* reaction Rh(acac)(cod)* → Rh(acac)* + cod* on Rh(111) precovered with 3.8 NH per nm², 1.57 nm² cell, acac: acetylacetonate, cod: 1,5-cyclooctadiene: rev-vdW-DF2 (remark: this method missed its lab check on clean surfaces' barriers; the clean surface's value is doubtful; DFT didn't follow the whole path) energy of the transition state less that on the clean surface, both relative to the gas 1.33 eV
* the reaction NH3* → NH2* + H* on Mo(110) precovered with 1.7 C6H6 per nm², 1.75 nm² cell: rev-vdW-DF2 (remark: this method missed its lab check on clean surfaces' barriers; the clean surface's cell may differ in width) energy of the transition state less that on the clean surface, both relative to the gas 0.15 eV
* reaction Ru(dmbd)(CO)3* + O* → Ru(CH3C(CH)C(CH2)CH3)(CO)3* + OH* on Ru(0001) precovered with 7.5 O per nm², 1.59 nm² cell, dmbd: 2,3-dimethylbutadiene: RPBE//rev-vdW-DF2 (remark: the clean surface's cell may differ in width) energy of the transition state less that on the clean surface, both relative to the gas 1.77 eV
* dissociation of adsorbed AlH(CH3)2 into adsorbed AlH(CH3) and CH3 on Al-terminated θ-CuAl2(001) with 2.2 preadsorbed acetylacetonate ligands per nm², 1.83 nm² cell, acac: acetylacetonate: RPBE//rev-vdW-DF2 (remark: the layer has a lower arrangement that the search missed; the surface itself rearranges; counts from the reactant's rearranged layer; the clean surface's cell may differ in width; the top lies below the separated reactants or products) energy of the transition state less that on the clean surface, both relative to the gas 0.34 eV
* the reaction SiH3Cl* → SiH3* + Cl* on Si-terminated tetragonal MoSi2(112) precovered with 12.1 O per nm², 1.24 nm² cell: rev-vdW-DF2 (remark: this method missed its lab check on clean surfaces' barriers; the layer has a lower arrangement that the search missed; the surface itself rearranges; may include a further rebuilding of the surface; it binds differently on the clean surface) energy of the transition state less that on the clean surface, both relative to the gas 0.69 eV
* reaction Ir(EtCp)(cod)* → Ir(cyclo[CCH2CH2CHCHCH2CH2CH])(EtCp)* + H* on Ir(111) precovered with 5.6 NH per nm², 1.61 nm² cell, cod: 1,5-cyclooctadiene: rev-vdW-DF2 (remark: this method missed its lab check on clean surfaces' barriers; the layer has a lower arrangement that the search missed; the layer rearranges into a higher form than its reference, and a lower one may exist; the search may have missed a lower arrangement of the layer; it binds differently on the clean surface) energy of the transition state less that on the clean surface, both relative to the gas 1.04 eV